1. Na2SnTe2S [Cmc21], (100) surface: r2SCAN+rVV10 E_vac − E_VBM 4.96 eV